Simulation summary

Cu5Ga3Te6I2 (I-43m, no. 217) by r²SCAN+rVV10 => density 5.97 g/cm³, energy above competing phases 12 meV/atom, cohesive energy 3.27 eV/atom
HfNi2Cd3 (Fd-3m) by r2SCAN meta-GGA => density 10.22 g/cm³, energy above competing phases 76 meV/atom, cohesive energy 3.32 eV/atom, states at Fermi level 0.33 per eV per atom
KNbTe2 (P-6m2) by r²SCAN+rVV10 => density 5.77 g/cm³, energy above competing phases 32 meV/atom, cohesive energy 3.97 eV/atom
KSc3Te4 (P-3m1, no. 164) by r²SCAN+rVV10 => density 4.93 g/cm³, energy above competing phases 3 meV/atom, cohesive energy 4.37 eV/atom, states at Fermi level 0.39 per eV per atom
Sc2CSe (Fd-3m) by r2SCAN meta-GGA => density 4.60 g/cm³, energy above competing phases 41 meV/atom, cohesive energy 5.90 eV/atom, states at Fermi level 0.05 per eV per atom
BaRh2Sn (P63/mmc, no. 194) by r2SCAN meta-GGA => density 7.57 g/cm³, cohesive energy 4.53 eV/atom, states at Fermi level 0.645 per eV per atom
KHf4Zr2N7 (R-3m, no. 166) by r2SCAN meta-GGA => density 9.66 g/cm³, energy above competing phases 36 meV/atom, cohesive energy 6.87 eV/atom, states at Fermi level 0.22 per eV per atom
SiC (Pnma, no. 62) by r2SCAN meta-GGA => density 3.19 g/cm³, energy above competing phases 35 meV/atom, cohesive energy 6.41 eV/atom [measured: SiC (6H, P63mc): density = 3.21 g/cm³ (calculated from cell, X-ray); SiC (phase not stated): cohesive energy = 6.34 eV per atom]
BiSbTeSe2 (R3m, no. 160) by r²SCAN+rVV10 => density 6.83 g/cm³, energy above competing phases -3 meV/atom, cohesive energy 2.97 eV/atom
K3Pr4CuPd24O32 (Imm2, no. 44) by DFT (PBEsol) => density 8.13 g/cm³, energy above competing phases 1 meV/atom, states at Fermi level 0.24 per eV per atom
ScHf2Nb2Hg2B8 (P-3m1, no. 164), spin-restricted by r2SCAN meta-GGA => density 10.02 g/cm³, cohesive energy 6.11 eV/atom, states at Fermi level 0.321 per eV per atom
A15 Nb3Al (Pm-3n, no. 223) by r2SCAN meta-GGA => density 7.29 g/cm³, energy above competing phases 37 meV/atom, cohesive energy 5.95 eV/atom, states at Fermi level 1.65 per eV per atom [measured: density = 7.272 g/cm³ (X-ray)]
3R-WS2 by vdW-DF3-opt2 => density 7.69 g/cm³, energy above competing phases -903 meV/atom [measured: density = 7.73 g/cm³ (3R)]
CuCo7(TeO4)(SO4)7 (P1, no. 1) by r²SCAN+U => density 4.05 g/cm³, energy above competing phases 35 meV/atom
In2S3 (R-3c, no. 167) by r²SCAN+rVV10 => density 4.91 g/cm³, energy above competing phases 9 meV/atom, cohesive energy 3.65 eV/atom [measured: In2S3 (I41/amd): cohesive energy = 3.45 eV per atom (heats of formation); In2S3 (β, I41/amd): density = 4.63 g/cm³ (300 K)]
Sr7Cu6Ti6O17S6 (Immm, no. 71) by r²SCAN+U => density 5.01 g/cm³, energy above competing phases 34 meV/atom, states at Fermi level 0.30 per eV per atom
Sr10As2Se7 (Pnnm, no. 58) by r2SCAN meta-GGA => density 4.32 g/cm³, energy above competing phases 28 meV/atom, cohesive energy 4.26 eV/atom
B-Ta2O5 (C2/c) by r²SCAN+rVV10 => density 8.87 g/cm³, energy above competing phases -132 meV/atom, cohesive energy 7.55 eV/atom [measured: Ta2O5 (phase not stated): density = 8.2 g/cm³ (printed as specific gravity), cohesive energy = 7.16 eV per atom (atomization enthalpy at 298 K, from measured heats, thermochemical cycle)]
Mg4In2N (I41/amd, no. 141) by r2SCAN meta-GGA => density 4.45 g/cm³, energy above competing phases 14 meV/atom, cohesive energy 2.75 eV/atom, states at Fermi level 0.13 per eV per atom
LiMn2Si2Te6 (P-31c, no. 163) by r2SCAN meta-GGA => density 5.23 g/cm³, energy above competing phases 52 meV/atom, cohesive energy 3.21 eV/atom, states at Fermi level 0.25 per eV per atom
SrZn6Pd7F42 (R-3, no. 148) by r²SCAN0 => density 4.84 g/cm³
MgGa2SnP4 (I-4, no. 82) by r2SCAN meta-GGA => density 3.75 g/cm³, cohesive energy 3.47 eV/atom
MoB2O6 (Pnma, no. 62) by r2SCAN meta-GGA => density 3.16 g/cm³, cohesive energy 6.19 eV/atom
BaRuSi (P4/nmm, no. 129) by r2SCAN meta-GGA => density 4.94 g/cm³, cohesive energy 4.96 eV/atom, states at Fermi level 0.493 per eV per atom
ScTi2O (P4/nmm, no. 129) by r2SCAN meta-GGA => density 4.51 g/cm³, energy above competing phases 51 meV/atom, cohesive energy 5.62 eV/atom, states at Fermi level 0.78 per eV per atom
Ni2GaO4 (Fd-3m, no. 227) by r2SCAN meta-GGA => density 6.07 g/cm³, energy above competing phases 15 meV/atom, cohesive energy 4.84 eV/atom, states at Fermi level 0.45 per eV per atom
W35C37 (P-6m2, no. 187) by r2SCAN meta-GGA => density 15.27 g/cm³, energy above competing phases 63 meV/atom, cohesive energy 7.90 eV/atom, states at Fermi level 0.21 per eV per atom
K2V(PO4)2 (P-3, no. 147) by r²SCAN+U => density 2.80 g/cm³
Al4Si2C5 (P1, no. 1) by r2SCAN meta-GGA => density 3.08 g/cm³, cohesive energy 5.83 eV/atom
W7Rh2Al (P4/mmm, no. 123) by r2SCAN meta-GGA => density 16.49 g/cm³, energy above competing phases 152 meV/atom, cohesive energy 7.15 eV/atom, states at Fermi level 0.59 per eV per atom
Y5Pd14 (P4/m, no. 83) by r2SCAN meta-GGA => density 9.46 g/cm³, energy above competing phases 46 meV/atom, cohesive energy 4.94 eV/atom, states at Fermi level 0.28 per eV per atom
NaInSe2 (R-3m) by r²SCAN+rVV10 => density 5.19 g/cm³, energy above competing phases -63 meV/atom, cohesive energy 3.31 eV/atom